{"compound": "a-In–Ga–Zn–O with cation ratio In:Ga:Zn = 2:1:2", "system": "O atom (bonded to 4 In; 3.75 Å from the defect) at an O vacancy (charge +2; the missing O was bonded to 1 In and 3 Zn; nearest metals Zn at 1.9 Å, Zn at 2.4 Å, Zn at 2.4 Å, In at 2.6 Å and Zn at 3.1 Å)", "method": "r2SCAN", "remark": "not checked against measurements; a learned potential made the glass; without the cell's charged background, about 0.2 eV higher per unit of positive charge; with the core hole its sign may differ", "initial-state O 1s binding-energy shift (relative to its element's mean in the defect-free film) [eV]": 1.17, "initial-state O 1s binding-energy shift (relative to the same atom without the defect) [eV]": 0.55}
{"compound": "amorphous indium-gallium oxide (1:5 In:Ga)", "system": "O atom (bonded to 3 Ga; 2.97 Å from the defect) at interstitial H (charge +1; as a hydroxyl; nearest metals Ga at 2.3 Å, Ga at 2.5 Å, Ga at 2.6 Å, Ga at 2.7 Å and Ga at 2.9 Å)", "method": "r2SCAN", "remark": "not checked against measurements; a learned potential made the glass; without the cell's charged background, about 0.2 eV higher per unit of positive charge; with the core hole its sign may differ", "initial-state O 1s binding-energy shift (relative to its element's mean in the defect-free film) [eV]": 0.37, "initial-state O 1s binding-energy shift (relative to the same atom without the defect) [eV]": 0.23}
{"compound": "amorphous In-Zn oxide (In:Zn = 1:5)", "system": "O atom (bonded to 4 Zn; 3.63 Å from the defect) at an O vacancy (charge +2; the missing O was bonded to 4 Zn; nearest metals Zn at 2.0 Å, Zn at 2.1 Å, Zn at 2.3 Å, Zn at 2.5 Å and Zn at 3.3 Å)", "method": "r2SCAN", "remark": "not checked against measurements; a learned potential made the glass; includes a lasting rearrangement of the glass; without the cell's charged background, about 0.2 eV higher per unit of positive charge; with the core hole its sign may differ", "initial-state O 1s binding-energy shift (relative to its element's mean in the defect-free film) [eV]": 0.36, "initial-state O 1s binding-energy shift (relative to the same atom without the defect) [eV]": 0.36}
{"compound": "amorphous In-Ga oxide (In:Ga = 2:1)", "system": "O atom (bonded to 2 In and 1 Ga; to 3 In and 1 Ga without the defect; 3.21 Å from the defect) at an O vacancy (charge +2; the missing O was bonded to 2 In and 1 Ga; nearest metals Ga at 1.9 Å, In at 2.5 Å, In at 2.8 Å, In at 3.2 Å and In at 3.6 Å)", "method": "r2SCAN", "remark": "not checked against measurements; a learned potential made the glass; includes a lasting rearrangement of the glass; without the cell's charged background, about 0.2 eV higher per unit of positive charge; with the core hole its sign may differ", "initial-state O 1s binding-energy shift (relative to its element's mean in the defect-free film) [eV]": -0.33, "initial-state O 1s binding-energy shift (relative to the same atom without the defect) [eV]": -0.46}
{"compound": "a-In–Ga–Zn–O with cation ratio In:Ga:Zn = 1:1:2", "system": "O atom (bonded to 2 In and 2 Zn; 3.21 Å from the defect) at interstitial H (charge +1; as a hydroxyl; nearest metals Ga at 2.5 Å, Zn at 2.6 Å, Ga at 2.7 Å, In at 2.7 Å and In at 2.8 Å)", "method": "r2SCAN", "remark": "not checked against measurements; a learned potential made the glass; includes a lasting rearrangement of the glass; without the cell's charged background, about 0.2 eV higher per unit of positive charge; with the core hole its sign may differ", "initial-state O 1s binding-energy shift (relative to its element's mean in the defect-free film) [eV]": -0.15, "initial-state O 1s binding-energy shift (relative to the same atom without the defect) [eV]": -0.20}
{"compound": "a-In–Ga–Zn–O with cation ratio In:Ga:Zn = 1:4:1", "system": "O atom (bonded to 2 Ga and 1 Zn; 2.48 Å from the defect) at an O vacancy holding two H (charge 0; as two H on metals; the missing O was bonded to 2 Ga and 1 Zn; nearest metals Ga at 1.8 Å, Ga at 2.4 Å, Zn at 2.6 Å, Ga at 3.0 Å and Ga at 3.6 Å)", "method": "r2SCAN", "remark": "not checked against measurements; a learned potential made the glass; includes a lasting rearrangement of the glass; with the core hole its sign may differ", "initial-state O 1s binding-energy shift (relative to its element's mean in the defect-free film) [eV]": 0.08, "initial-state O 1s binding-energy shift (relative to the same atom without the defect) [eV]": -0.41}
{"compound": "amorphous In2O3", "system": "O atom (bonded to 4 In; 2.94 Å from the defect) at an O vacancy (charge +2; the missing O was bonded to 3 In; nearest metals In at 2.1 Å, In at 2.2 Å, In at 2.4 Å, In at 2.8 Å and In at 3.3 Å)", "method": "r2SCAN", "remark": "not checked against measurements; a learned potential made the glass; without the cell's charged background, about 0.2 eV higher per unit of positive charge; with the core hole its sign may differ", "initial-state O 1s binding-energy shift (relative to its element's mean in the defect-free film) [eV]": 0.04, "initial-state O 1s binding-energy shift (relative to the same atom without the defect) [eV]": 0.38}
{"compound": "a-In–Ga–Zn–O with cation ratio In:Ga:Zn = 3:1:2", "system": "O atom (bonded to 1 In, 1 Ga and 2 Zn; 3.17 Å from the defect) at interstitial H (charge -1; as H on metal; nearest metals In at 1.9 Å, In at 2.0 Å, Zn at 2.3 Å, Zn at 2.8 Å and In at 3.2 Å)", "method": "r2SCAN", "remark": "not checked against measurements; a learned potential made the glass; usually not the lowest form at this charge; without the cell's charged background, about 0.2 eV higher per unit of positive charge; with the core hole its sign may differ", "initial-state O 1s binding-energy shift (relative to its element's mean in the defect-free film) [eV]": 0.29, "initial-state O 1s binding-energy shift (relative to the same atom without the defect) [eV]": -0.07}
{"compound": "amorphous In-Ga oxide (In:Ga = 1:2)", "system": "O atom (bonded to 1 In and 2 Ga; 3.33 Å from the defect) at an O vacancy holding one H (charge +1; as H on metal; the missing O was bonded to 1 In and 2 Ga; nearest metals Ga at 1.9 Å, In at 2.3 Å, Ga at 2.5 Å, Ga at 2.8 Å and Ga at 3.5 Å)", "method": "r2SCAN", "remark": "not checked against measurements; a learned potential made the glass; without the cell's charged background, about 0.2 eV higher per unit of positive charge; with the core hole its sign may differ", "initial-state O 1s binding-energy shift (relative to its element's mean in the defect-free film) [eV]": -0.44, "initial-state O 1s binding-energy shift (relative to the same atom without the defect) [eV]": 0.06}
{"compound": "amorphous gallium-zinc oxide (1:1 Ga:Zn)", "system": "O atom (bonded to 1 Ga and 3 Zn; 3.91 Å from the defect) at an O vacancy holding one H (charge -1; as H on metal; the missing O was bonded to 2 Ga and 1 Zn; nearest metals Ga at 1.4 Å, Ga at 2.0 Å, Zn at 2.0 Å, Ga at 3.3 Å and Ga at 3.5 Å)", "method": "r2SCAN", "remark": "not checked against measurements; a learned potential made the glass; metals trap two of the electrons; includes a lasting rearrangement of the glass; without the cell's charged background, about 0.2 eV higher per unit of positive charge; with the core hole its sign may differ", "initial-state O 1s binding-energy shift (relative to its element's mean in the defect-free film) [eV]": 0.47, "initial-state O 1s binding-energy shift (relative to the same atom without the defect) [eV]": -0.13}
{"compound": "a-In–Ga–Zn–O with cation ratio In:Ga:Zn = 1:3:6", "system": "O atom (bonded to 1 In and 3 Zn; 3.11 Å from the defect) at an O vacancy holding one H (charge +1; as H on metal; the missing O was bonded to 4 Zn; nearest metals Zn at 1.8 Å, Zn at 2.1 Å, Zn at 2.7 Å, Zn at 2.8 Å and Ga at 3.5 Å)", "method": "r2SCAN", "remark": "not checked against measurements; a learned potential made the glass; without the cell's charged background, about 0.2 eV higher per unit of positive charge; with the core hole its sign may differ", "initial-state O 1s binding-energy shift (relative to its element's mean in the defect-free film) [eV]": 0.32, "initial-state O 1s binding-energy shift (relative to the same atom without the defect) [eV]": 0.08}
{"compound": "a-In–Ga–Zn–O with cation ratio In:Ga:Zn = 2:1:1", "system": "O atom (bonded to 1 In, 1 Ga and 2 Zn; 2.90 Å from the defect) at interstitial H (charge -1; as H on metal; nearest metals In at 1.8 Å, In at 1.9 Å, Zn at 2.7 Å, Zn at 3.0 Å and In at 3.2 Å)", "method": "r2SCAN", "remark": "not checked against measurements; a learned potential made the glass; usually not the lowest form at this charge; without the cell's charged background, about 0.2 eV higher per unit of positive charge; with the core hole its sign may differ", "initial-state O 1s binding-energy shift (relative to its element's mean in the defect-free film) [eV]": -0.24, "initial-state O 1s binding-energy shift (relative to the same atom without the defect) [eV]": 0.04}